We ran ωB97M-V//ωB97X-D3(BJ) on the gas-phase dissociation GeCl3(dmp)⁻ → GeCl2(dmp) + Cl⁻ (dmp: 3-dimethylaminopropyl) (remark: not checked against measurements) and found that its dissociation energy at 0 K is 1.46 eV.
When the gas-phase dissociation CuCp(NH3)⁻ → CuCp⁻ + NH3 is calculated with ωB97M-V//ωB97X-D3(BJ) (remark: not checked against measurements; a structure keeps a stray imaginary mode; more diffuse functions might bind the anion more), the dissociation energy at 0 K is 0.70 eV.
When the gas-phase dissociation RhCp(C2Me2)⁺ → Rh(C2Me2) + Cp⁺ (C2Me2: 2-butyne) is calculated with ωB97M-V//ωB97X-D3(BJ) (remark: not checked against measurements), the dissociation energy at 0 K is 5.10 eV.
We ran ωB97M-V//ωB97X-D3(BJ) on the gas-phase dissociation InMe(OMe)⁻ → InMe + OCH3⁻ (remark: not checked against measurements) and found that its dissociation energy at 0 K is 2.07 eV.
When Cl loss from SiClBrI⁺ to give SiBrI⁺ in the gas phase is calculated with ωB97M-V//ωB97X-D3(BJ) (remark: not checked against measurements), the dissociation energy at 0 K is 4.34 eV.
When anion dissociation (CI$_{4}$⁻ → CI$_{3}$ + I⁻, gas phase) is calculated with ωB97M-V//ωB97X-D3(BJ) (remark: not checked against measurements), the dissociation energy at 0 K is 0.69 eV.
When the gas-phase dissociation InMeF2⁺ → InMeF⁺ + F is calculated with ωB97M-V//ωB97X-D3(BJ) (remark: not checked against measurements), the dissociation energy at 0 K is 1.41 eV.
When the gas-phase dissociation ReO3(OMe)⁺ → ReO2(OMe) + O⁺ is calculated with ωB97M-V//ωB97X-D3(BJ) (remark: not checked against measurements), the dissociation energy at 0 K is 8.21 eV.
We ran ωB97M-V//ωB97X-D3(BJ) on the gas-phase dissociation SiMe2(OSiMe3)⁺ → SiMe2 + OSiMe3⁺ (rearranged) (remark: not checked against measurements) and found that its dissociation energy at 0 K is 4.75 eV.
We ran ωB97M-V//ωB97X-D3(BJ) on the gas-phase dissociation BCl(NEt2)⁻ → B(NEt2) + Cl⁻ (remark: not checked against measurements) and found that its dissociation energy at 0 K is 0.74 eV.
When MoF$_{4}$Cl$_{2}$⁻(g) → MoF$_{3}$Cl$_{2}$⁻(g) + F(g) is calculated with ωB97M-V//ωB97X-D3(BJ) (remark: not checked against measurements), the dissociation energy at 0 K is 4.01 eV.
We ran ωB97M-V//ωB97X-D3(BJ) on the gas-phase dissociation Ru(MeCp)H⁺ → Ru(MeCp)⁺ + H (remark: not checked against measurements) and found that its dissociation energy at 0 K is 1.82 eV.
When the gas-phase dissociation Mo(NtBu)2Br⁺ → Mo(NtBu)Br⁺ + NtBu is calculated with ωB97M-V//ωB97X-D3(BJ) (remark: not checked against measurements), the dissociation energy at 0 K is 4.23 eV.
When the gas-phase dissociation ZnH(vinyl)⁻ → ZnH + C2H3⁻ is calculated with ωB97M-V//ωB97X-D3(BJ) (remark: not checked against measurements; more diffuse functions might bind the anion more; the ion is at best metastable), the dissociation energy at 0 K is 2.36 eV.
We ran ωB97M-V//ωB97X-D3(BJ) on the gas-phase dissociation GaMe2(OAc)⁺ → GaMe2 + OAc⁺ (rearranged) (remark: not checked against measurements) and found that its dissociation energy at 0 K is 3.70 eV.
When Co(CO)$_{2}$(PH$_{3}$)⁺ formation via neutral loss of NO from Co(CO)$_{2}$(NO)(PH$_{3}$)⁺ in the gas phase is calculated with ωB97M-V//ωB97X-D3(BJ) (remark: not checked against measurements; far from the other functionals; spin-contaminated), the dissociation energy at 0 K is 0.82 eV.